Simulation summary

- zinc-blende gallium arsenide, -0.75% biaxial strain in the (110) plane: MACE-MPA-0 (machine-learned potential) energy relative to the unstrained cell 1.105 meV/atom, mean in-plane stress, positive in tension -1.010 GPa
- Ta2MoCo9 (space group R3m), -0.8% biaxial strain in the (0001) plane: revPBE density of states within about 0.4 eV of the Fermi level 0.933 states/eV per atom
- SnPtSe4, sheet, on the lattice of SnPtS4: DFT-LDA calculated smallest direct gap 0.961 eV
- HfVO4 (space group Pmc21), +1% uniaxial strain along [001]: r2SCAN meta-GGA density of states within about 0.4 eV of the Fermi level 0.140 states/eV per atom, spin polarisation near the Fermi level 98.14 %, largest spin moment on one atom 1.060 μB
- Ge3N4 (space group P31c), -2.25% uniaxial strain along [1-100], other dimensions held: DFT (PBEsol) (remark: doubtful) hole mass (harmonic mean over directions) 1.387 m_e, energy relative to the unstrained cell 6.178 meV/atom
- NbW<sub>3</sub>Se<sub>8</sub> (space group Pmm2): r2SCAN+rVV10 density of states within about 0.4 eV of the Fermi level 0.261 states/eV per atom
- YIn<sub>7</sub>N<sub>8</sub> (space group P4/mmm): DFT (PBEsol) volume 13 Å³ per atom
- AlInSeTe2, sheet: PW91 density of states within about 0.2 eV of the Fermi level 0.281 states/eV per atom